First-principles data

With PBEsol, we obtain for the (010) surface of TiMo2NbC4 [C2/m] (4.6 Å film) a density of states within about 0.2 eV of the Fermi energy of 0.537 states/eV per atom.
With LDA, we obtain for MoSnTi [I4/mmm] a density of states within about 0.2 eV of the Fermi energy of 0.782 states/eV per atom.